Computed values

Crystal & System & Method & Remark & Bader charge of the reacting Hf atom at the transition state [e] & Bader charge of the reacting O atom at the transition state [e] & Bader charge of the reacting Mo atom at the transition state [e] & Bader charge of the reacting Cl atom at the transition state [e] \\
\hline
bare a-HfO2 & reaction MoO2Cl2 → MoO2Cl* + Cl* at a full inhibitor layer of butanethiol (bound by BuSH → C4H9S* + H*; 0.8 per nm²), 1.19 nm² cell & r2SCAN+rVV10 & an unconfirmed saddle; one patch of a glass that a learned potential made & 2.69 & -1.29 & 2.57 & -0.58 \\